Simulation summary

## SrCu$_2$Sb$_2$ in P4/nmm, tetragonal, (100) slab, d$_{slab}$ = 4.6 Å
GGA-PBE results
density of states within about 0.2 eV of the Fermi level: 0.445 states/eV per atom

## Pb3SSeTe in #44
GGA-PBE results
lowest optical phonon at the zone centre (negative if imaginary): -66.03 cm⁻¹

## CaF2-type NiSi$_2$, Pt$_{Ni}$ defect, 1-in-8 replacement
r2SCAN meta-GGA results
remark: doubtful: it includes the strain energy of another functional's geometry
substitution energy: 0.10 eV

## AlFe$_3$Co in Cm, monoclinic
GGA-PBE results
density of states within about 0.4 eV of the Fermi level: 0.707 states/eV per atom
spin polarisation near the Fermi level: -16.75 %
largest spin moment on one atom: 2.308 μB

## SiO$_2$ in P6$_3$22, hexagonal, neutral Li$_{i}$ defect, 36-atom simulation cell, O-rich chemical potentials
GGA-PBE results
formation energy: 1.71 eV

## CoNiAl$_2$ in P2$_1$, monoclinic, (001) slab, d$_{slab}$ = 13.7 Å
GGA-PBEsol results
density of states within about 0.2 eV of the Fermi level: 0.705 states/eV per atom

## Hf$_3$SiO$_8$ in Cmmm, orthorhombic
r2SCAN meta-GGA results
remark: doubtful: it includes the strain energy of another functional's geometry
formation energy: -3.54 eV per atom

## ordered In$_{0.4}$Al$_{0.6}$As in C2, monoclinic
PET-MAD-S 1.6 (machine-learned potential) results
shear modulus (Hill average): 33.57 GPa
Young's modulus (Hill average): 85.48 GPa
highest zone-centre vibration of the computed cell: 345.4 cm⁻¹